First-principles data

crystal, space group, functional, remark, formation energy [eV per atom]
MgCdZn3Se5, R3m, PBEsol, -, -0.74
tetragonal CuHfPtZn, I-4m2, HSE06, doubtful: it includes the strain energy of another functional's geometry, -0.53
monoclinic AgIrLa2, P21/m, PET-OMat-S (machine-learned potential), -, -0.58
tetragonal InLi2, I4/mmm, PBEsol, -, -0.29
orthorhombic Mo5Ta, Cmmm, PBEsol, -, -0.09
monoclinic Al3GaN3P, Cm, HSE06, -, -0.82
monoclinic C2Nb2TaV, Cm, PET-OMat-S (machine-learned potential), -, -0.50
cubic MgNi2Zr, Fm-3m, LDA, -, -0.36
tetragonal Cs2HgSe4Si, I-42m, PBEsol, -, -0.77
LuInSi2O7, C2, AM05, doubtful: it includes the strain energy of another functional's geometry, -2.82
monoclinic HgPSb, Cm, r2SCAN+D3(BJ), -, 0.13
monoclinic Na2PbS3SeZn, Cm, PET-OMAD-S (machine-learned potential), -, -0.62
BaSbAs, P3m1, HSE06, doubtful: it includes the strain energy of another functional's geometry, -0.77
tetragonal AsO2Y2, I4/mmm, WC, -, -2.86
trigonal As2CaSr2, P-3m1, PBEsol, -, -1.09
CsCu4P3, R-3m, HSE06, -, -0.04
In3Ga3Al2As8, R3m, PET-OMAD-S (machine-learned potential), -, -0.27
rhombohedral AsCsTe2, R3m, r2SCAN, -, -0.46
ScPdNiIn, F-43m, LDA, -, -0.67
tetragonal AsLaTi, P4/nmm, HSE06, -, -1.07
cubic GeIrTi, F-43m, HSE06, -, -0.76
VMo4, R-3m, PET-OMat-S (machine-learned potential), -, -0.08
triclinic Ba2Ca2GaSn, P-1, r2SCAN-L, doubtful: it includes the strain energy of another functional's geometry, -0.40
trigonal ordered Rb0.5K0.5ZnAs, P-3m1, PBEsol, -, -0.43